First-principles data

Within r2SCAN+rVV10, OH adsorbed on bare TaC(100) (coverage 0.78 per nm², intact) is found to have a min. d(O–Ta), adsorbate O to surface Ta of 1.93 Å and a largest-magnitude change in O-H bond length on adsorption (signed) of -0.014 Å.